Crystal, Space group, System, Theory, Remark, Overall reaction energy per removed atom [eV]
"fluorinated monoclinic HfO2(-111), with 18.3 F per nm²", -, "reaction Hf* + 4 F* + 3 SiBr4(g) → Hf vacancy + HfFBr3(g) + 3 SiFBr3(g) at a top Hf atom (originally bonded to already come out onto the surface, 6.3 Å from its site, and has 6 F), in a rebuilt form of the surface, 1.31 nm² cell", RPBE//r2SCAN+rVV10, "r2SCAN+rVV10 missed its lab check on which materials etch; the surface has many rebuilt forms, and lower ones may exist; the surface is metastable, as it has a lower form", 0.36
α-AlF3(01-12) with one added AlF3 unit, -, "reaction Al* + 3 F* + 2 pyridine(g) → AlF3(py)2(g) (py = pyridine) at the added Al atom (originally bonded to 5 F), 1.92 nm² cell", ωB97M-V//r2SCAN+rVV10, not checked against measurements, 0.54
fluorinated α-Al2O3(0001) with 10.2 F/nm², -, "reaction Al* + 3 F* + 3 C2H6(g) → Al vacancy + Al(C2H5)3(g) + 3 HF(g) at a top Al atom (originally bonded to 3 F and 3 O), restructured surface, 1.37 nm² supercell", ωB97M-V//r2SCAN+rVV10, "r2SCAN+rVV10 missed its lab check on which materials etch; the starting site has a lower form; the surface has many rebuilt forms, and lower ones may exist", 10.66
bulk YF3, Pnma, etch reaction YF3(s) + Hacac(g) → YF2(acac)(g) + HF(g), ωB97M-V//r2SCAN+rVV10, only r2SCAN+rVV10 has a lab check's verdict, 3.93
bulk solid phase of HfF4, C2/c, etch reaction HfF4(s) + Hacnac(g) → HfF3(acnac)(g) + HF(g) (acnac = 4-iminopent-2-en-2-olate), rev-vdW-DF2//r2SCAN+rVV10, only r2SCAN+rVV10 has a lab check's verdict, 1.83
ScF3(100) surface at its five-coordinated site, -, "reaction Sc* + 3 F* + 2 CO(g) → Sc vacancy + ScF3(CO)2(g) at a top Sc atom (originally bonded to 5 F), 1.62 nm^2 surface supercell", r2SCAN+rVV10, not checked against measurements; the vacancy's form may be peculiar to r2SCAN+rVV10, 4.28
(001)-oriented SnF4 surface, -, "reaction Sn* + 4 F* + SiH4(g) → Sn vacancy + SnHF3(g) + SiH3F(g) at a top Sn atom (originally bonded to 6 F), 1.65 nm^2 surface supercell", ωB97M-V//r2SCAN+rVV10, r2SCAN+rVV10 missed its lab check on which materials etch, 3.19
β-ZrF4(-111), -, "reaction Zr* + 4 F* + 2 Si(CH3)3(OCH3)(g) → Zr vacancy + ZrF2(OCH3)2(g) + 2 SiF(CH3)3(g) at a top Zr atom (originally bonded to 6 F), 1.80 nm² cell", r2SCAN+rVV10, this method missed its lab check on which materials etch, 2.49
HfF4(100) with one added HfF4 unit, -, "reaction Hf* + 4 F* + 2 PMe3(g) → HfF4(PMe3)2(g) at the added Hf atom (originally bonded to 6 F), 1.52 nm² cell", RPBE//r2SCAN+rVV10, not checked against measurements, -0.88
(10-14)-oriented MnCl2 surface, -, "reaction Mn* + 2 Cl* + Hhfac(g) → Mn vacancy + MnCl(hfac)(g) + HCl(g) at a top Mn atom (originally bonded to 5 Cl), 1.58 nm^2 surface supercell", r2SCAN+rVV10, this method missed its lab check on which materials etch, 2.63
(0001)-oriented LaF3 surface, -, "reaction La* + 3 F* + 3 Hacac(g) → La vacancy + La(acac)3(g) + 3 HF(g) at a top La atom (originally bonded to 9 F), 1.33 nm^2 surface supercell", r2SCAN+rVV10, this method missed its lab check on which materials etch, 5.66
MgF2(110), -, "reaction Mg* + 2 F* + HCOOH(g) → Mg vacancy + MgF(HCOO)(g) + HF(g) at a top Mg atom (originally bonded to 5 F), 1.58 nm² cell", rev-vdW-DF2//r2SCAN+rVV10, r2SCAN+rVV10 missed its lab check on which materials etch, 5.06
amorphous HfO2 with 6.7 F per nm², -, "reaction Hf* + 4 F* + 4 CH4(g) → Hf vacancy + Hf(CH3)4(g) + 4 HF(g) at a top Hf atom (originally bonded to 5 F and 1 O), 1.19 nm² cell", rev-vdW-DF2//r2SCAN+rVV10, "r2SCAN+rVV10 missed its lab check on which materials etch; one patch of a glass that a learned potential made; the surface is metastable, as it has a lower form", 13.02
(10-14)-oriented NiCl2 surface, -, "reaction Ni* + 2 Cl* + CH3SH(g) → Ni vacancy + NiCl(SCH3)(g) + HCl(g) at a top Ni atom (originally bonded to 5 Cl), 1.44 nm^2 surface supercell", rev-vdW-DF2//r2SCAN+rVV10, r2SCAN+rVV10 missed its lab check on which materials etch, 2.95
fluorine-terminated bixbyite-type In2O3(111) with a F surface density of 3.4 nm⁻², -, "reaction In* + 3 F* + 2 Hacac(g) → In vacancy + InF(acac)2(g) + 2 HF(g) at a top In atom (originally bonded to 3 O and 3 F), 1.78 nm^2 surface supercell", rev-vdW-DF2//r2SCAN+rVV10, r2SCAN+rVV10 missed its lab check on which materials etch, 4.49
F-terminated β-Ga2O3(010) (11.6 F/nm²), -, "reaction Ga* + 3 F* + CH3OH(g) → Ga vacancy + GaF2(OCH3)(g) + HF(g) at a top Ga atom (originally bonded to 3 F and 2 O), 1.37 nm^2 surface supercell", RPBE//r2SCAN+rVV10, "r2SCAN+rVV10 missed its lab check on which materials etch; the surface is metastable, as it has a lower form", 2.46
bulk solid phase of InF3, R-3c, etch reaction InF3(s) + 2 Hacac(g) → InF(acac)2(g) + 2 HF(g), HSE06-D3(BJ)//r2SCAN+rVV10, only r2SCAN+rVV10 has a lab check's verdict, 2.03
bulk solid phase of GaF3, R-3c, etch reaction GaF3(s) + HCOOH(g) → GaF2(HCOO)(g) + HF(g), RPBE//r2SCAN+rVV10, only r2SCAN+rVV10 has a lab check's verdict, 0.88
NiF2(110), -, "reaction Ni* + 2 F* + 2 HCl(g) → Ni vacancy + NiCl2(g) + 2 HF(g) at a top Ni atom (originally bonded to 5 F), 1.20 nm² cell", r2SCAN+rVV10, this method missed its lab check on which materials etch, 4.49
CoCl2(10-14) with an extra CoCl2 formula unit, -, "reaction Co* + 2 Cl* + CO(g) → CoCl2(CO)(g) at the added Co atom (originally bonded to 4 Cl), 1.49 nm^2 surface supercell", rev-vdW-DF2//r2SCAN+rVV10, not checked against measurements; another spin state is close in energy, 0.07
fluorine-passivated wurtzite ZnO(10-10) with 11.9 fluorine atoms per nm², -, "reaction Zn* + 2 F* + 2 HNMe2(g) → Zn vacancy + Zn(NMe2)2(g) + 2 HF(g) at a top Zn atom (originally bonded to 4 F and 1 O), 1.34 nm^2 surface supercell", HSE06-D3(BJ)//r2SCAN+rVV10, "r2SCAN+rVV10 missed its lab check on which materials etch; the last uptake includes an O atom's return to its site; the surface is metastable, as it has a lower form", 3.78
bulk solid phase of MgCl2, R-3m, "etch reaction MgCl2(s) + H(Me2amd)(g) → MgCl(Me2amd)(g) + HCl(g) (Me2amd = N,N'-dimethylacetamidinate)", ωB97M-V//r2SCAN+rVV10, only r2SCAN+rVV10 has a lab check's verdict, 2.83